First-principles data

HSE06@PBE run on sphalerite-type CdSe (110) surface, 4.3-Å-thick slab finished: ionization energy = 6.25 eV; vs expt.: CdSe (wurtzite, P63mc): ionisation energy = 6.62 eV ((110) face, photothreshold)
PET-MAD-S 1.6+D3(BJ) (machine-learned potential) run on HfZrCl8 [P2, no. 3] finished: volume = 27.3 Å³ per atom
DFT-LDA run on LiHg3, (0001) film, approx. thickness 7 Å, Au instead of the outermost Hg finished: density of states within about 0.2 eV of the Fermi level = 0.354 states/eV per atom
r²SCAN run on AgCuSn [I4/mmm, no. 139], substitutional Au impurity at the Cu site, dopant: Au, 10% finished: lattice constant a = 4.197 Å, lattice constant c = 12.72 Å, mean distance from the doped site to its 12 nearest neighbours = 2.864 Å, change in volume per atom = 1.396 %
MS2 run on CuPt-ordered InGaP2 [R3m, no. 160], substitutional S impurity at the P site (next to 3 Ga and 1 In), substituted fraction x = 1/14 finished: theoretical widest gap near the Fermi level = 0.779 eV, theoretical gap between filled and empty levels = 0.000 eV; vs expt.: undoped Ga0.5In0.5P (CuPt-ordered, R3m): band gap = 1.85 eV (298 K, ordered alloy, smallest gap observed)
GGA-PBEsol run on SrRu2As2 [I4/mmm, no. 139] finished: formation energy = -0.67 eV per atom
GGA-PBEsol run on TaInS2 [P3m1], P substituting for S, 1 in 18 finished: substitution energy = 1.53 eV
GGA-PBEsol run on Sn2GeSi [P3m1, no. 156] finished: elastic constant C13 = 33.94 GPa, elastic constant C33 = 112.5 GPa, elastic constant C44 = 22.85 GPa, Poisson's ratio (Hill average) = 0.319, Vickers hardness (empirical estimate) = 3.285 GPa, longitudinal speed of sound in a polycrystal = 4.009 km/s
vdW-DF-C09 run on SrAgCoAs2 (100) surface [P4/nmm, no. 129], 6.5-Å-thick slab finished: work function = 3.57 eV
GGA-PBE run on low cristobalite (SiO2) finished: lattice constant a = 5.084 Å, lattice constant c = 7.099 Å, density = 2.175 g/cm³, mean distance to the nearest neighbour = 1.626 Å, mean distance from Si to its 4 nearest neighbours = 1.626 Å; vs expt.: a = 4.97, c = 6.93 Å (α-cristobalite, 298 K), density = 2.3 g/cm³ (low cristobalite, 296 K)
GGA-PBEsol run on ReNCl4 [I4, no. 79], substitutional C impurity at the N site, substituted fraction x = 1/4 finished: theoretical widest gap near the Fermi level = 0.221 eV, theoretical gap between filled and empty levels = 0.000 eV
HSEsol run on Ge2BiSbTe5 (010) surface [Cm, no. 8], 12.1-Å-thick slab finished: theoretical band gap = 0.98 eV
r²SCAN+SOC run on HfTiGe2Si2 [F222, no. 22] finished: density of states within about 0.4 eV of the Fermi level = 0.326 states/eV per atom
WC run on α-Al (111) surface, 9.3-Å-thick slab (remark: doubtful: it includes the strain energy of another functional's geometry) finished: surface energy = 0.96 J/m²; vs expt.: Al (Fm-3m): mean surface energy = 0.98 J/m²
PET-OMat-S (machine-learned potential) run on rock-salt ScN (110) surface [Fm-3m, no. 225], 9.5-Å-thick slab finished: surface energy = 2.57 J/m²
MACE-MPA-0 (machine-learned potential) run on Cd5S4Se (100) surface [Imm2, no. 44], 6.2-Å-thick slab finished: surface energy = 0.35 J/m²
r²SCAN+rVV10 run on Bi3SbSTe5 [P1, no. 1] finished: theoretical widest gap near the Fermi level = 0.459 eV, theoretical gap between filled and empty levels = 0.459 eV
WC run on MgZnO2, (110) film, ~8 Å slab cut parallel to the {100} planes of the cubic parent structure finished: theoretical band gap = 1.28 eV
AM05 run on RuCo2Ni2 [R-3m], Mn substituting for Ni, 12.5% Mn finished: density of states within about 0.4 eV of the Fermi level = 1.346 states/eV per atom, spin polarisation near the Fermi level = -28.88 %, net spin moment of the cell = 18.66 μB, largest spin moment on one atom = 2.667 μB
r²SCAN run on TiPtSi2 [Pm, no. 6], substitutional Au impurity at the Pt site (site 2 of 4), substituted fraction x = 1/8 (remark: doubtful: it includes the strain energy of another functional's geometry) finished: substitution energy = 1.53 eV
GGA-PBEsol run on RbLaS2 [R-3m, no. 166], substitutional P impurity at the S site, substituted fraction x = 1/14 finished: net spin moment of the cell = 1 μB, largest spin moment on one atom = 0.480 μB
GGA-PBEsol run on LaScSb (100) surface [I4/mmm, no. 139], 6.7-Å-thick slab finished: surface energy = 1.08 J/m²
PET-MAD-S 1.6 (machine-learned potential) run on Hf2TiN3 [Immm, no. 71] finished: energy of mixing from HfN and TiN in the Fm-3m structure = 2.856 meV/atom
GGA-PBE run on Ba3W2O9 [R-3c, no. 167], substitutional Pb impurity at the Ba site, substituted fraction x = 1/6 finished: theoretical widest gap near the Fermi level = 3.425 eV, theoretical gap between filled and empty levels = 3.425 eV